{"compound": "Sn3Si5GeC9", "space_group": "P31m", "method": "GGA-PBEsol", "mean atomic volume [Å³/atom]": 12.3}
{"compound": "rhombohedral tungsten disulphide", "system": "2D form, 1 layer", "method": "LDA", "electron affinity χ [eV]": 4.03}
{"compound": "2H-NbS2", "space_group": "P63/mmc", "system": "sheet, 1 layer", "method": "optB88-vdW", "electronic DOS in a window of about ±0.2 eV centered on the Fermi energy [states/eV per atom]": 0.919}
{"compound": "GaAl2As3", "space_group": "I-4m2", "method": "GGA-PBEsol", "lattice parameter a [Å]": 4.024, "c [Å]": 17.04}
{"compound": "GaAlP2", "space_group": "I-42d", "system": "(110) surface, 7.7 Å film", "method": "GGA-PBEsol", "electron affinity χ [eV]": 4.38}
{"compound": "ordered Mo0.5W0.5O3", "space_group": "P4mm", "system": "phosphorus-for-oxygen substitution (next to 1 W), under +1.5% of biaxial strain in the (001) plane, 16.7% P", "method": "r²SCAN", "total spin magnetic moment of the cell [μB]": 1.08, "largest on-site spin moment [μB]": 0.476}
{"compound": "Ta2WNb3C3N3", "space_group": "P31m", "method": "GGA-PBEsol", "mean atomic volume [Å³/atom]": 10.5}
{"compound": "ordered Sn0.25Ge0.125Si0.625", "space_group": "Cm", "method": "GGA-PBEsol", "shear modulus (VRH average) [GPa]": 44.08, "E_Hill [GPa]": 109.9}
{"compound": "ordered CdS0.5Se0.5", "space_group": "R3m", "method": "HSE06@PBE", "calculated smallest direct gap [eV]": 1.521}
{"compound": "Pt5Ga3", "space_group": "Cmmm", "system": "neutral Pt vacancy (next to 6 Ga and 7 Pt), 32-atom cell, Ga-rich", "method": "r²SCAN", "E_f [eV]": -0.09}
{"compound": "lead dichloride (PbCl2)", "space_group": "Fm-3m", "system": "neutral missing lead atom, 24-atom cell, Cl-rich", "method": "r²SCAN", "E_f [eV]": 2.09}
{"compound": "ordered Sn0.5Ge0.5Se0.5Te0.5", "space_group": "R3m", "method": "GGA-PBEsol", "bulk modulus B0 [GPa]": 45}
{"compound": "CsCl-type MnHg", "system": "neutral missing mercury atom, 32-atom cell, Mn-rich", "method": "r²SCAN", "remark": "doubtful: it includes the strain energy of another functional's geometry", "E_f [eV]": 0.74}
{"compound": "InSbSe3", "space_group": "R3m", "system": "sheet, 1 layer", "method": "rVV10", "remark": "doubtful", "electron affinity χ [eV]": 4.91}
{"compound": "In3PAs2", "space_group": "Pmm2", "system": "sulfur-for-phosphorus substitution, 1 in 4", "method": "SevenNet-0+D3(BJ) (machine-learned potential)", "substitution energy [eV]": -0.64}
{"compound": "rock-salt lead(II) selenide", "system": "(110) surface, 8.6 Å film", "method": "GGA-PBEsol", "ionization potential [eV]": 4.67}